Computed values

r2SCAN ΔSCF on r2SCAN+rVV10 geometries predicts that a surface Al atom (bonded to 3 O, and to N of the adsorbate; 0.7 Å below the adsorbate-free surface's top heavy atom) beside intact adsorbed NH on amorphous Al2O3 surface with OH at an areal density of 7.2 nm⁻² (0.90 nm⁻² coverage) (remark: one small patch, and a learned potential made the glass; the surface is metastable, as it has a lower form; at best metastable, as a reacted form is lower; a bond of the surface opens) has a core-level Al 2p3/2 binding-energy shift (relative to the substrate's own line) of 0.04 eV, an initial-state part of the Al 2p3/2 shift (relative to the substrate's own line) of -0.42 eV and a final-state (screening) part of the Al 2p3/2 shift (relative to the substrate's own line) of 0.46 eV.